Calculated properties

compound  case  method  remark  ground-state intrinsic atomic orbital charge q_IAO of F [e]
a-Al2O3-coated a-InGaZnO4  added F atom (bonded to 3 Al at 1.92 to 2.08 Å; 1.3 Å into the amorphous Al2O3 from the interface) at W on Ga's site with added F (charge +2; at the interface) in a stack  HSE06  one small model of the interface; includes a wider rearrangement of the stack; atoms move off their sites  -0.49